Simulation summary

When Zr6Zn23As (space group Fm-3m) is calculated with r²SCAN, the unscreened Drude plasma energy is 2.28 eV, the lowest plasmon energy is 14.67 eV, the solar absorptance of an opaque sample is 43 %, the visible light transmission (VLT) through a 10 nm film is 21 % and the avg. Im ε$_{inter}$ for λ from 800 to 2500 nm is 44.
We ran r²SCAN on YNiAl$_4$ (space group Pmma, orthorhombic) and found that its unscreened Drude plasma energy is 3.32 eV, its minimum unscreened plasma energy over polarizations is 3.00 eV, its lowest plasmon energy is 15.42 eV, its LSPR quality factor −ε′/ε″ (λ = 633 nm) is 0.04, its solar absorptance of an opaque sample is 40 % and its visible light transmission (VLT) through a 10 nm film is 15 %.
When SrPt$_2$InGe (space group P4/nmm, tetragonal) is calculated with r²SCAN, the unscreened Drude plasma energy is 5.00 eV, the minimum unscreened plasma energy over polarizations is 4.44 eV, the lowest plasmon energy is 13.29 eV, the LSPR quality factor −ε′/ε″ (λ = 633 nm) is 0.82, the solar absorptance of an opaque sample is 35 % and the visible light transmission (VLT) through a 10 nm film is 42 %.
We ran r²SCAN on Ca$_2$MgZn (space group P4/mmm, tetragonal) and found that its unscreened Drude plasma energy is 5.42 eV, its minimum unscreened plasma energy over polarizations is 5.32 eV, its lowest plasmon energy is 10.73 eV, its LSPR quality factor −ε′/ε″ (λ = 633 nm) is 0.71, its solar absorptance of an opaque sample is 29 % and its visible light transmission (VLT) through a 10 nm film is 40 %.
When Ti$_2$V$_2$W$_3$ (space group R$\bar{3}$m, rhombohedral) is calculated with r²SCAN, the unscreened Drude plasma energy is 4.63 eV, the minimum unscreened plasma energy over polarizations is 4.53 eV, the lowest plasmon energy is 10.44 eV, the solar absorptance of an opaque sample is 39 %, the visible light transmission (VLT) through a 10 nm film is 23 % and the bandwidth of hyperbolic dispersion is 0.00 eV.
We ran r²SCAN on IrCuAu (space group P4/nmm, tetragonal) and found that its unscreened Drude plasma energy is 5.34 eV, its minimum unscreened plasma energy over polarizations is 4.14 eV, its LSPR quality factor −ε′/ε″ (λ = 633 nm) is 0.55, its solar absorptance of an opaque sample is 30 %, its visible light transmission (VLT) through a 10 nm film is 16 % and its bandwidth of hyperbolic dispersion is 0.00 eV.
When Y$_2$Pd$_3$Au$_4$ (space group C2/m, monoclinic) is calculated with r²SCAN, the unscreened Drude plasma energy is 4.44 eV, the minimum unscreened plasma energy over polarizations is 3.89 eV, the lowest plasmon energy is 10.67 eV, the solar absorptance of an opaque sample is 44 %, the visible light transmission (VLT) through a 10 nm film is 30 % and the bandwidth of hyperbolic dispersion is 0.00 eV.
When LaRh$_2$Al$_2$ (space group P4/nmm, tetragonal) is calculated with r²SCAN, the unscreened Drude plasma energy is 3.78 eV, the minimum unscreened plasma energy over polarizations is 2.95 eV, the lowest plasmon energy is 13.78 eV, the solar absorptance of an opaque sample is 40 %, the visible light transmission (VLT) through a 10 nm film is 23 % and the bandwidth of hyperbolic dispersion is 0.00 eV.
We ran r²SCAN on Na$_2$MgRhO$_4$ (space group P2/m, monoclinic) and found that its unscreened Drude plasma energy is 1.00 eV, its minimum unscreened plasma energy over polarizations is 0.40 eV, its lowest plasmon energy is 0.96 eV, its photon-energy span of the clear window above the plasmon is 0.36 eV, its solar absorptance of an opaque sample is 82 % and its visible light transmission (VLT) through a 10 nm film is 82 %.
We ran r²SCAN on Sc$_4$NiRh$_2$Au (space group R$\bar{3}$m, rhombohedral) and found that its unscreened Drude plasma energy is 6.06 eV, its lowest plasmon energy is 12.33 eV, its LSPR quality factor −ε′/ε″ (λ = 633 nm) is 0.44, its solar absorptance of an opaque sample is 39 %, its visible light transmission (VLT) through a 10 nm film is 52 % and its bandwidth of hyperbolic dispersion is 0.00 eV.
We ran r²SCAN on Ba$_2$RhCu$_3$Sb$_4$ (space group P$\bar{4}$m2, tetragonal) and found that its unscreened Drude plasma energy is 3.61 eV, its minimum unscreened plasma energy over polarizations is 1.72 eV, its lowest plasmon energy is 12.32 eV, its LSPR quality factor −ε′/ε″ (λ = 633 nm) is 0.28, its solar absorptance of an opaque sample is 44 % and its visible light transmission (VLT) through a 10 nm film is 45 %.
When SrMgZn$_3$ (space group P4$_2$/mmc, tetragonal) is calculated with r²SCAN, the unscreened Drude plasma energy is 6.40 eV, the minimum unscreened plasma energy over polarizations is 5.33 eV, the lowest plasmon energy is 11.02 eV, the LSPR quality factor −ε′/ε″ (λ = 633 nm) is 1.0, the solar absorptance of an opaque sample is 23 % and the visible light transmission (VLT) through a 10 nm film is 32 %.
When Sc$_6$IrAs$_2$ (space group P$\bar{6}$2m, hexagonal) is calculated with r²SCAN, the unscreened Drude plasma energy is 2.02 eV, the minimum unscreened plasma energy over polarizations is 1.39 eV, the lowest plasmon energy is 15.09 eV, the LSPR quality factor −ε′/ε″ (λ = 633 nm) is 0.10, the solar absorptance of an opaque sample is 51 % and the visible light transmission (VLT) through a 10 nm film is 42 %.
We ran r²SCAN on CuGe$_2$SiAs$_4$ (space group Fmm2, orthorhombic) and found that its unscreened Drude plasma energy is 3.60 eV, its minimum unscreened plasma energy over polarizations is 2.27 eV, its lowest plasmon energy is 17.11 eV, its solar absorptance of an opaque sample is 59 %, its visible light transmission (VLT) through a 10 nm film is 32 % and its bandwidth of hyperbolic dispersion is 0.39 eV.
We ran r²SCAN on La2RhPdZn (space group P21/m) and found that its unscreened Drude plasma energy is 2.83 eV, its minimum unscreened plasma energy over polarizations is 2.38 eV, its lowest plasmon energy is 11.68 eV, its solar absorptance of an opaque sample is 43 %, its visible light transmission (VLT) through a 10 nm film is 26 % and its bandwidth of hyperbolic dispersion is 0.00 eV.
When Ti$_3$Au$_4$Al (space group I4/mmm, tetragonal) is calculated with r²SCAN, the unscreened Drude plasma energy is 3.77 eV, the minimum unscreened plasma energy over polarizations is 1.50 eV, the lowest plasmon energy is 12.24 eV, the LSPR quality factor −ε′/ε″ (λ = 633 nm) is 0.12, the solar absorptance of an opaque sample is 45 % and the visible light transmission (VLT) through a 10 nm film is 30 %.